DFT results

* amorphous SiO2 surface with OH at an areal density of 4.1 nm⁻², N atom (in C3H9HfNO; bonded to 2 C and Hf) of the adsorbed product of the step (O)2Hf(NEtMe)2* + H2O → (O)2Hf(NEtMe)(OH)* + HNEtMe (earlier: Hf(NEtMe)4 binds at O-H and loses NEtMe as HNEtMe, then the grafted group loses NEtMe as HNEtMe to another O-H), at a coverage of 0.69/nm²: HSE06 ΔSCF on r²SCAN+rVV10 geometries (remark: not checked against measurements; one small patch, and a learned potential made the glass; the surface is metastable, as it has a lower form; the product may have lower forms) core-level N 1s binding-energy shift (relative to N bonded to 2 C and Hf in gaseous Hf(NEtMe)4) 0.58 eV